Calculated properties

Q: What does r2SCAN meta-GGA give for Li2Ca2BeO4 [C2/m]?
A: The formation energy is -2.6 eV per atom.

Q: What does r2SCAN+D3 give for Ca(OH)₂·H₂O [Pmc2₁]?
A: The volume is 8 Å³ per atom.

Task: estimate the r2SCAN meta-GGA result for Ti₂CaSe₄ [C2/m].
Answer: net magnetic moment 0.3 μB per atom

Q: What does r2SCAN+rVV10 give for GaPb₂O₃Br [P3]?
A: The computed least direct gap is 3.43 eV.